Computed values

When LiBeBi (space group P4/nmm, tetragonal) is calculated with WC, the mean atomic volume is 18.9 Å³ per atom.